According to r2SCAN meta-GGA, an In atom (bonded to 5 O; 2.46 Å from the defect) at an O vacancy (charge +2; the missing O was bonded to 1 In, 1 Ga and 2 Zn; nearest metals Ga at 2.4 Å, In at 2.5 Å, Zn at 2.5 Å, Zn at 2.8 Å and Ga at 3.2 Å) in amorphous InGaZnO4 of low density (5.53 g/cm³) (remark: not checked against measurements; a learned potential made the glass; without the cell's charged background, about 0.2 eV higher per unit of positive charge; with the core hole its sign may differ) has an initial-state In 1s binding-energy shift (relative to its element's mean in the defect-free film) of 0.13 eV and an initial-state In 1s binding-energy shift (relative to the same atom without the defect) of 0.43 eV.
According to r²SCAN+rVV10, MoCl5 adsorbed on amorphous SiO2 with 2.1 OSiMe3 and 2.1 OH per nm² (coverage 0.69 per nm², intact) (remark: distant slab atoms move, so it may depend on the cell's size; one small patch, and a learned potential made the glass; the surface is metastable, as it has a lower form) has a shortest bond from adsorbate Mo to surface O of 2.32 Å, a shortest hydrogen bond (O-H···Cl, from the surface's H to the acceptor) of 2.57 Å and a largest change in Mo-Cl bond length on adsorption of 0.078 Å.
At the transition-state theory on rev-vdW-DF2//r²SCAN+rVV10 level, the reaction C4H7O2* + H* → C3H8 + CO2* at a full inhibitor layer of butanoic acid (bound by nPrCOOH + OH* → C4H7O2* + H2O; 5.0 per nm²) on a-HfO2 with a surface OH coverage of 6.7 per nm² (1.19 nm² cell) (remark: r2SCAN+rVV10 missed its lab check on layers' densities and losses; a product that is written as adsorbed lies loose; one patch of a glass that a learned potential made; other bonds change too; the loss may only thin the layer; with estimated vibrations) shows a log10 of the net rate per site in s⁻¹, ignoring competing reactions (150 °C) of -20.9, a log10 of the net rate per site in s⁻¹, ignoring competing reactions (250 °C) of -14.3, a log10 of the net rate per site in s⁻¹, ignoring competing reactions (350 °C) of -9.9 and a log10 of the net rate per site in s⁻¹, ignoring competing reactions (450 °C) of -6.6.
According to transition-state theory on HSE06-D3(BJ)//r²SCAN+rVV10, the reaction SiHCl3(g) → SiCl3* + H* (dissociative adsorption) at neighbouring atoms of two dimers in one row (bare Si and bare Si) on Si(001)-(2×1):H surface, apart from the reacting sites (2.36 nm² cell) (remark: r2SCAN+rVV10 missed its lab check on barriers) has a log10 of the rate of crossing the barrier in s⁻¹ (from the gas at 1 Torr, per free site, 600 °C) of 4.2, a log10 of the rate of crossing the barrier in s⁻¹ (from the gas at 1 Torr, per free site, 800 °C) of 3.9, a log10 of the rate of crossing the barrier in s⁻¹ (from the gas at 1 Torr, per free site, 1000 °C) of 3.7, a log10 of the rate constant of crossing the barrier in s⁻¹ (from the adsorbed state, 400 °C) of 12.0, a log10 of the rate constant of crossing the barrier in s⁻¹ (from the adsorbed state, 600 °C) of 12.1 and a log10 of the rate constant of crossing the barrier in s⁻¹ (from the adsorbed state, 800 °C) of 12.2.
According to transition-state theory on r²SCAN+rVV10, the reaction [C2F3O2]* + HfCl4 → Cl* + [C2F3O2]HfCl3* at a full inhibitor layer of CF3COOH (bound by CF3COOH → C2O2F3* + ½ H2; 6.3 per nm²), less one molecule per cell, on clean Ru(0001) surface (1.57 nm² cell, gas at 10 Pa) (remark: not checked against measurements; from a constrained structure, not a true saddle; the top may be a constrained point on the way into the layer; with estimated vibrations) has a log10 of the prefactor of the reaction from the adsorbed state in s⁻¹ (250 °C) of 12.6 and a log10 of the rate constant of the reaction from the adsorbed state in s⁻¹ (250 °C) of 0.9.